Calculated properties

When Hf0.5Zr0.5O2 in the tetragonal P42/nmc phase with 6.25% silicon substitution on the cation sublattice (clamped to the polar phase's (001) plane at +1% biaxial strain, in its own lowest orientation, one quasi-random Hf15Zr15Si2O64 cell) is calculated with PBEsol (remark: the same calculation in r2SCAN+rVV10 missed its lab check; the tetragonal cell is distorted, and is tetragonal only on average; linear only in small fields), the mean static relative permittivity at constant strain is 28.5, the static permittivity normal to the film at fixed strain, with its fourfold axis in the film's plane is 33.4, the smallest principal value of εr^S (static) is 20.1, the intermediate principal value of the clamped static dielectric tensor is 28.4 and the largest principal static dielectric constant at fixed strain is 37.0.

When polar orthorhombic ZrO2 containing Ge on 6.25% of cation sites and uncompensated V_O on 3.12% of O sites (stress-free, one quasi-random Zr30Ge2O62 cell) is calculated with LDA (remark: not checked against measurements), the mean static relative permittivity at constant strain is 30.0, the mean optical dielectric constant is 5.60, the static dielectric constant along the long a axis at fixed strain is 32.7, the ε22^S (static) is 26.9 and the ε33^S (static, polar axis c) is 30.5.

We ran r2SCAN on Pca2_1 Hf0.5Zr0.5O2:(Gd,Sc) with 6.25% Gd and 6.25% Sc on the cation sublattice and 3.12% charge-compensating V_O on the O sublattice (stress-free, one quasi-random Hf14Zr14Gd2Sc2O62 cell) (remark: the polar phase is strongly distorted) and found that its mean static relative permittivity at constant strain is 26.9, its static dielectric constant along the long a axis at fixed strain is 21.3, its ε22^S (static) is 27.4 and its ε33^S (static, polar axis c) is 32.1.

We ran r²SCAN+rVV10 on Mg-doped, O-deficient tetragonal ZrO2 (P42/nmc) with Mg on 3.12% of cation sites and compensating vacancies on 1.56% of O sites (clamped to the polar phase's (111) plane at -1% biaxial strain, in its own lowest orientation, one quasi-random Zr31MgO63 cell) (remark: this method missed its lab check) and found that its mean static relative permittivity at constant strain is 48.7, its out-of-plane static dielectric constant (constant strain, fourfold axis ~55° from the surface normal) is 61.3, its smallest principal value of εr^S (static) is 19.1, its intermediate principal value of the clamped static dielectric tensor is 46.3 and its largest principal static dielectric constant at fixed strain is 80.7.

When anatase TiO2 co-doped with 1 Gd substituting for Ti and 1 interstitial H per 8 formula units (lowest arrangement found, stress-free, space group P1, the ideal anatase cell's axes a ≤ b, single domain at 0 K and fixed strain) is calculated with r²SCAN+rVV10 with PBEsol's Born charges and ε∞ (remark: this method missed its lab check; the cell is polar, so this may be a frozen ferroelectric's response), the mean static dielectric constant ε0 is 40.9, the static k-value in the a direction is 36.6, the static dielectric tensor component εbb is 61.5 and the static relative permittivity along the c axis is 24.4.

We ran r²SCAN+rVV10 on Ga-substituted polar orthorhombic Hf0.5Zr0.5O2 with Ga on 12.5% of cation sites and 3.12% of the O sites vacant to compensate it (stress-free, one quasi-random Hf14Zr14Ga4O62 cell) and found that its mean static relative permittivity at constant strain is 24.0, its static dielectric constant along the long a axis at fixed strain is 19.8, its ε22^S (static) is 24.4 and its ε33^S (static, polar axis c) is 27.9.

We ran LDA on monoclinic (P21/c) ZrO2 with Y on 12.5% of the cation sites and compensating vacancies on 3.12% of the O sites, with the dopants filling adjacent cation planes in turn, normal to the polar phase's c axis (stress-free, Zr28Y4O62 cell) and found that its mean static relative permittivity at constant strain is 18.5, its mean optical dielectric constant is 5.09, its smallest principal value of εr^S (static) is 15.8, its intermediate principal value of the clamped static dielectric tensor is 19.1 and its largest principal static dielectric constant at fixed strain is 20.6.

We ran r2SCAN on Gd-doped, O-deficient tetragonal HfO2 (P42/nmc) with Gd on 6.25% of cation sites and compensating vacancies on 1.56% of O sites (clamped to the polar phase's (001) plane at -2% biaxial strain, in its own lowest orientation, one quasi-random Hf30Gd2O63 cell) (remark: the same calculation in r2SCAN+rVV10 missed its lab check; functionals disagree widely) and found that its mean static relative permittivity at constant strain is 57.5, its static permittivity normal to the film at fixed strain, with its fourfold axis in the film's plane is 66.1, its smallest principal value of εr^S (static) is 20.7, its intermediate principal value of the clamped static dielectric tensor is 43.0 and its largest principal static dielectric constant at fixed strain is 108.9.

When ZrO2 in the tetragonal P42/nmc phase with 6.25% germanium substitution on the cation sublattice (clamped to the polar phase's (111) plane at +2% biaxial strain, in its own lowest orientation, one quasi-random Zr30Ge2O64 cell) is calculated with r²SCAN+rVV10 (remark: this method missed its lab check; the tetragonal cell is distorted, and is tetragonal only on average), the mean static relative permittivity at constant strain is 36.1, the out-of-plane static dielectric constant (constant strain, fourfold axis ~55° from the surface normal) is 28.0, the smallest principal value of εr^S (static) is 19.2, the intermediate principal value of the clamped static dielectric tensor is 34.0 and the largest principal static dielectric constant at fixed strain is 55.0.

When tetragonal (P42/nmc) ZrO2 with Zn on 3.12% of the cation sites and compensating vacancies on 1.56% of the O sites (clamped to the polar phase's (111) plane at 0% biaxial strain, in its own lowest orientation, one quasi-random Zr31ZnO63 cell) is calculated with PBEsol (remark: the same calculation in r2SCAN+rVV10 missed its lab check), the mean static relative permittivity at constant strain is 50.0, the out-of-plane static dielectric constant (constant strain, fourfold axis ~55° from the surface normal) is 48.6, the smallest principal value of εr^S (static) is 20.3, the intermediate principal value of the clamped static dielectric tensor is 64.7 and the largest principal static dielectric constant at fixed strain is 65.1.

When P21/c HfO2 with 3.12% of the cations replaced by Al and 3.12% by Ta (stress-free, one quasi-random Hf30AlTaO64 cell) is calculated with HSE06, the mean static relative permittivity at constant strain is 17.5, the smallest principal value of εr^S (static) is 14.7, the intermediate principal value of the clamped static dielectric tensor is 18.0 and the largest principal static dielectric constant at fixed strain is 19.6.

When Pca2_1 Hf0.5Zr0.5O2:(La,Al) with 3.12% La and 3.12% Al on the cation sublattice and 1.56% charge-compensating V_O on the O sublattice (stress-free, one quasi-random Hf15Zr15LaAlO63 cell) is calculated with PBEsol, the mean static relative permittivity at constant strain is 24.5, the static dielectric constant along the long a axis at fixed strain is 22.0, the ε22^S (static) is 25.7 and the ε33^S (static, polar axis c) is 25.7.

When Sn-doped m-HfO2 (P21/c), 6.25 cat% Sn (clamped to the polar phase's (111) plane at +2% biaxial strain, in its own lowest orientation, one quasi-random Hf30Sn2O64 cell) is calculated with LDA (remark: not checked against measurements), the mean static relative permittivity at constant strain is 18.3, the out-of-plane static dielectric constant (constant strain, long axis ~55° and twofold axis ~55° from the film normal, normal inside the obtuse angle) is 18.9, the mean optical dielectric constant is 5.14, the smallest principal value of εr^S (static) is 15.4, the intermediate principal value of the clamped static dielectric tensor is 19.3 and the largest principal static dielectric constant at fixed strain is 20.1.

We ran PBEsol on BaTiO3 (perovskite) with vacancy concentrations of 1/8 V_Ti and 2/8 V_O per formula unit (lowest arrangement found, stress-free, space group Cm, pseudocubic axes a ≤ b ≤ c, single domain at 0 K and fixed strain) (remark: the same calculation in r2SCAN+rVV10 missed its lab check; the cell is polar, so this may be a frozen ferroelectric's response) and found that its mean static dielectric constant ε0 is 71.7, its static k-value in the a direction is 87.5, its static dielectric tensor component εbb is 87.5 and its static relative permittivity along the c axis is 40.2.

When rutile-type TiO2 with 2 substitutional Al on the Ti sublattice and 1 vacancy on the O sublattice per 24-formula-unit cell (lowest arrangement found, stress-free, space group Amm2, the ideal rutile cell's axes a ≤ b, single domain at 0 K and fixed strain) is calculated with LDA (remark: the same calculation in r2SCAN+rVV10 missed its lab check; functionals disagree over twofold along one direction; functionals disagree on whether it's polar; the cell is polar, so this may be a frozen ferroelectric's response; undoped rutile TiO2 comes out much too soft), the mean static dielectric constant ε0 is 170, the static k-value in the a direction is 110, the static dielectric tensor component εbb is 110 and the static relative permittivity along the c axis is 290.

When polar o-Hf0.5Zr0.5O2 (Pca2_1) with a cation sublattice that is 12.5% W and 6.25% vacant, the vacancies compensating the W (stress-free, one quasi-random Zr14Hf12W4O64 cell) is calculated with r²SCAN+rVV10 (remark: the polar phase is strongly distorted), the mean static relative permittivity at constant strain is 26.2, the static dielectric constant along the long a axis at fixed strain is 23.0, the ε22^S (static) is 26.1 and the ε33^S (static, polar axis c) is 29.6.